DFT results

crystal  symmetry  measured  theory  result
Sc4SnN2Se  P-6m2, hexagonal  -  r2SCAN meta-GGA  density 5.200 g/cm³; mean distance to the nearest neighbour 2.424 Å; lattice constant a 3.359 Å; lattice constant c 13.25 Å; mean distance from the N site to its 6 nearest neighbours 2.268 Å
La2Ag6AlGa3  P-6m2, hexagonal  -  DFT (PBEsol)  density 8.143 g/cm³; mean distance to the nearest neighbour 2.773 Å; lattice constant a 5.684 Å; lattice constant c 8.464 Å; mean distance from the La site to its 18 nearest neighbours 3.456 Å
TaNb3N4O4  Cm, monoclinic  -  r2SCAN meta-GGA  density 5.946 g/cm³; mean distance to the nearest neighbour 1.937 Å; lattice constant a 13.05 Å; lattice constant b 3.854 Å; lattice constant c 6.761 Å; β of the conventional cell 107.8 °
Li2SnO3  Cmc2_1, orthorhombic  Li2SnO3 (β, C2/c): density = 4.98 g/cm³ (single crystal, X-ray density, X-ray diffraction)  r2SCAN meta-GGA  density 4.210 g/cm³; mean distance to the nearest neighbour 1.940 Å; lattice constant a 9.972 Å; lattice constant b 5.595 Å; lattice constant c 5.106 Å; mean distance from the Sn site to its 4 nearest neighbours 1.974 Å
CuAgCdGeS2Te2  C2, monoclinic  -  r2SCAN meta-GGA  density 5.492 g/cm³; mean distance to the nearest neighbour 2.441 Å; lattice constant a 8.344 Å; lattice constant b 11.46 Å; lattice constant c 5.888 Å; β of the conventional cell 133.4 °
Ta2Pd3Ru3Si4  I4/mmm, tetragonal  -  r2SCAN meta-GGA  density 10.89 g/cm³; mean distance to the nearest neighbour 2.544 Å; lattice constant a 4.088 Å; lattice constant c 20.02 Å; mean distance from Ru to its 13 nearest neighbours 2.747 Å; mean distance from Pd to its 13 nearest neighbours 2.747 Å
C15 ZrCr2  Fd-3m  a = 7.207 Å (C15 Cu2Mg type, high-temperature phase); ZrCr2 (phase not stated): density = 6.8 g/cm³  r2SCAN meta-GGA  density 7.219 g/cm³; mean distance to the nearest neighbour 2.658 Å; lattice constant a 7.109 Å; mean distance from the Zr site to its 16 nearest neighbours 2.980 Å
Mo2CGe  R3m, rhombohedral  -  r2SCAN meta-GGA  density 8.694 g/cm³; mean distance to the nearest neighbour 2.269 Å; lattice constant a 3.106 Å; lattice constant c 18.96 Å; mean distance from the Mo site to its 3 nearest neighbours 2.130 Å
VCr2  Fd-3m, cubic  -  r2SCAN meta-GGA  density 6.952 g/cm³; mean distance to the nearest neighbour 2.492 Å; lattice constant a 6.665 Å; mean distance from V to its 16 nearest neighbours 2.794 Å
TaMo2Cu6Al3  Cmmm, orthorhombic  -  r2SCAN meta-GGA  density 8.696 g/cm³; mean distance to the nearest neighbour 2.551 Å; lattice constant a 3.947 Å; lattice constant b 11.83 Å; lattice constant c 6.829 Å; mean distance from Ta to its 12 nearest neighbours 2.751 Å
TiAgAl6  P4/mmm, tetragonal  -  r2SCAN meta-GGA  density 4.119 g/cm³; mean distance to the nearest neighbour 2.805 Å; lattice constant a 3.966 Å; lattice constant c 8.140 Å; mean distance from the Ag site to its 12 nearest neighbours 2.846 Å
ScHfN2  P6_3/mmc, hexagonal  -  r2SCAN meta-GGA  density 9.028 g/cm³; mean distance to the nearest neighbour 2.242 Å; lattice constant a 3.174 Å; lattice constant c 10.60 Å; shortest distance from Sc to another atom 2.304 Å